[one-shot HSE06 on r2SCAN+rVV10 orbitals and geometries] freestanding HfO2 membrane with (010) faces and 6 cation layers, derived from the polar oIII polymorph (Pca2_1), c as the polar axis, uptake of 2 NH3 per surface in a 26 Å² cell (remark: not checked against measurements; sensitive to the arrangement of H; the k-mesh can miss a band edge): electron affinity (EA) based on the bulk conduction band edge, averaged over the top and bottom surfaces = -0.23 eV